First-principles data

O1 Pb1 Sn1 Sr2 [P4/mmm] was studied in r2SCAN, where its lattice constant a equals 5.083 Å, its c-axis length equals 5.134 Å, its crystal density equals 6.474 g/cm3 and its mean nearest-neighbour (NN) spacing equals 2.757 Å.